Task: estimate the HLE16 result for Li2BaSnO4 (space group I-42m, No. 121).
Answer: electron effective mass 0.75 electron masses

Q: What does r2SCAN+D3(BJ) give for Bi4Zr3O12 (space group I4/mmm, No. 139)?
A: The electron effective mass is 0.37 electron masses.

Task: estimate the r²SCAN result for K2NaBi (space group P6_3/mmc, No. 194).
Answer: electron effective mass 0.09 electron masses

Q: What does HISS give for C8H6N2O2S4 (space group P-1) (at 1.5 GPa)?
A: The electron effective mass is 0.84 electron masses.

Task: estimate the HSE06+D3 result for C6H5NO3 (space group P21/m) (at 1 GPa).
Answer: electron effective mass 2.21 electron masses

Task: estimate the WC result for α-tungsten trioxide (space group P4/ncc, No. 130) (uniaxial [001] strain of +1.5%).
Answer: electron effective mass 0.25 electron masses
As measured, unstrained WO3 (P21/c) has an electron mass of 0.9 m_e (298 K, approximate value).

Task: estimate the PBEsol result for lanthanum disilicate (space group C2/m, No. 12).
Answer: electron effective mass 0.64 electron masses

Q: What does r²SCAN give for Cu3POSe3 (space group Cm, No. 8)?
A: The electron effective mass is 0.23 electron masses.

Q: What does PBEsol give for chalcopyrite copper gallium sulfide (uniaxial [110] strain of -2%)?
A: The electron effective mass is 0.12 electron masses.
Experiment gives unstrained CuGaS2 (I-42d) an electron mass of 0.13 m_e (phase-shift-difference).

Task: estimate the PBEsol result for double perovskite LiLa2RuO6 (remark: doubtful: the gap is so narrow that the bands may be inverted).
Answer: electron effective mass 1.31 electron masses

Task: estimate the optB88-vdW result for C30H36Br2N2O4 (space group P-1, No. 2) (1.5 GPa).
Answer: electron effective mass 3.24 electron masses

Q: What does r²SCAN give for MgSnGeO5 (space group C2/c, No. 15)?
A: The electron effective mass is 0.31 electron masses.